reaction Ru(EtCp)(dmpd)(g) + 7 N2H4(g) → Ru(s) + 14 HCN(g) + 17 H2(g), dmpd: 2,4-dimethylpentadienyl by ωB97M(2) with measured sublimation enthalpies (remark: the same calculation in ωB97M-V missed its lab check) → reaction enthalpy at 298 K 11.87 eV
reaction MoO2Cl2(g) + 3 SiH4(g) → Mo(s) + SiCl2(g) + 2 SiH3OH(g) + 2 H2(g) by ωB97M-V with measured sublimation enthalpies (remark: this method missed its lab check) → reaction enthalpy at 298 K -2.76 eV
reaction Ti(N(CH3)2)4(g) + 3 Al(C2H5)3(g) → Al3Ti(s) + 4 CH3NCH2(g) + 9 C2H4(g) + 13/2 H2(g) by ωB97M-V with measured sublimation enthalpies and rev-vdW-DF2's formation energy of the solid (remark: this method missed its lab check) → reaction enthalpy at 298 K 11.38 eV
reaction Co(CO)3(NO)(g) + 2 SiH3CH3(g) → CoSi2(s) + 3 CO(g) + 2 H2(g) + NO(g) + 2 CH4(g) by ωB97M(2) with measured sublimation enthalpies and rev-vdW-DF2's formation energy of the solid (remark: the same calculation in ωB97M-V missed its lab check) → reaction enthalpy at 298 K 2.11 eV
TaF$_{5}$(g) + 13/4 SiH$_{3}$CH$_{3}$(g) → TaSi$_{2}$(s) + 5/4 SiF$_{4}$(g) + 13/4 H$_{2}$(g) + 13/4 CH$_{4}$(g) by ωB97M(2) with measured sublimation enthalpies and rev-vdW-DF2's formation energy of the solid (remark: the same calculation in ωB97M-V missed its lab check) → reaction enthalpy at 298 K -3.83 eV
the reaction RuH2(PF3)4(g) + 1/2 [Al(N(CH3)2)3]2(g) → RuAl(s) + 3/2 HN(CH3)2(g) + 4 PF3(g) + 3/2 CH3NCH2(g) + H2(g) by ωB97M-V with measured sublimation enthalpies and rev-vdW-DF2's formation energy of the solid (remark: this method missed its lab check) → reaction enthalpy at 298 K 4.35 eV
reaction Ir(MeCp)(chd)(g) + 12 HCOOH(g) → Ir(s) + 24 CO(g) + 39/2 H2(g), chd: 1,3-cyclohexadiene by ωB97M-V with measured sublimation enthalpies (remark: this method missed its lab check) → reaction enthalpy at 298 K 18.52 eV
reaction Rh(acac)(cod)(g) + 11 HCOOH(g) → Rh(s) + 24 CO(g) + 41/2 H2(g), acac: acetylacetonate, cod: 1,5-cyclooctadiene by CCSD(T) with measured sublimation enthalpies → reaction enthalpy at 298 K 17.93 eV
reaction 2 Ru(dmbd)(CO)3(g) + Si3H8(g) → Ru2Si3(s) + 6 C2H2(g) + 6 CO(g) + 8 H2(g), dmbd: 2,3-dimethylbutadiene by ωB97M-V with measured sublimation enthalpies and rev-vdW-DF2's formation energy of the solid (remark: this method missed its lab check) → reaction enthalpy at 298 K 12.82 eV
the reaction Ti(N(CH3)2)4(g) + 2 SiH3N(CH3)2(g) → TiSi2(s) + 6 CH3NCH2(g) + 6 H2(g) by ωB97M(2) with measured sublimation enthalpies and rev-vdW-DF2's formation energy of the solid (remark: the same calculation in ωB97M-V missed its lab check) → reaction enthalpy at 298 K 6.55 eV
reaction Rh(Me-amd)(CO)2(g) + 3 SiH2Cl2(g) → RhSi(s) + 2 SiHCl3(g) + CH3NCCH2(g) + HCN(g) + 2 CO(g) + 7/2 H2(g), Me-amd: N,N'-dimethylacetamidinate by CCSD(T) with measured sublimation enthalpies and rev-vdW-DF2's formation energy of the solid → reaction enthalpy at 298 K 1.38 eV
reaction TiCpCl3(g) + 3 Al(CH3)3(g) + 9/2 H2(g) → TiAl(s) + AlCp(g) + AlCl3(g) + 9 CH4(g) by ωB97M-V with measured sublimation enthalpies and rev-vdW-DF2's formation energy of the solid (remark: this method missed its lab check) → reaction enthalpy at 298 K -4.44 eV